First-principles data

Fe2O3 (space group Cmcm) / r2SCAN / magnetic moment 0.00 μB per atom; vs experiment: Fe2O3 (γ, defect spinel, Fd-3m): saturation moment per atom = 0.5 μB
ThNi2Si2C (space group I4/mmm) / r2SCAN / magnetic moment 0.00 μB per atom
AlSb₃ (space group P6₃mc) / r2SCAN+rVV10 / magnetic moment 0.00 μB per atom
Ba₃Ga₃VSi₂O₁₄ (space group P321) / PBEsol / magnetic moment 0.00 μB per atom
Mg₂Si₂AsP₃ (space group C2) / HSE06 / magnetic moment 0.00 μB per atom
Mg₇GeV₁₅O₃₁(OH) (space group P1) / r2SCAN+U (remark: the magnetic order is undecided) / magnetic moment 0.11 μB per atom
KAlSi (space group P4/nmm) / r2SCAN / magnetic moment 0.00 μB per atom
orthorhombic perovskite CaVO₃ / HSE06 / magnetic moment 0.20 μB per atom
BC₉N₂ (space group Cm) / r2SCAN+U+rVV10 / magnetic moment 0.01 μB per atom
Ba₃Mg₄Si₄ (space group Immm) / r2SCAN / magnetic moment 0.00 μB per atom
In4Ga2SbAs5 (space group Pmm2) / r2SCAN / magnetic moment 0.00 μB per atom
CeSmN₂ (space group R3̄m) / r2SCAN (remark: 4f moments left out; the magnetic order is undecided) / magnetic moment 0.17 μB per atom